r²SCAN+rVV10 run on amorphous HfO₂ surface with an OH density of 6.7 nm⁻², reaction [C4H9S]* + HfCpCl3 → Cl* + [C4H9S]Hf(C5H5)Cl2 (HfCpCl3 = trichloro(cyclopentadienyl)hafnium) at a full inhibitor layer of butanethiol (bound by BuSH + OH* → C4H9S* + H2O; 3.3 per nm²), less one molecule per cell,, 1.19 nm² cell (remark: an unconfirmed saddle; one patch of a glass that a learned potential made) finished: Bader charge on the reacting S atom in the transition state = -0.70 e, Bader charge on the reacting Cl atom in the transition state = -0.71 e
r²SCAN+rVV10 run on bare tungsten(110), reaction C2H5S* + H2 → EtSH + H* at a full inhibitor layer of ethanethiol (bound by EtSH → C2H5S* + ½ H2; 6.1 per nm²), 1.48 nm² cell (remark: an unconfirmed saddle; the saddle covers only an earlier part of the step) finished: Bader charge on the reacting S atom in the transition state = -0.58 e
r²SCAN+rVV10 run on bare ruthenium(0001), reaction [C2H5S2]* + Ru(tmm)(CO)3 → [C2H5S2]Ru(tmm)(CO)2* + CO (Ru(tmm)(CO)3 = tricarbonyl(trimethylenemethane)ruthenium) at a full inhibitor layer of 1,2-ethanedithiol (bound by ethanedithiol → C2H5S2* + ½ H2; 3.2 per nm²), 1.57 nm² cell finished: Bader charge on the reacting S atom in the transition state = -0.36 e, Bader charge on the reacting Ru atom in the transition state = 0.84 e, Bader charge on the reacting C atom in the transition state = 0.55 e